DFT results

Formula; Space group; Case; Functional; Theoretical bandgap energy [eV]
trigonal AgCuAl4; P3m1; (11-20) surface plane, 5.7 Å film; HISS; 0.00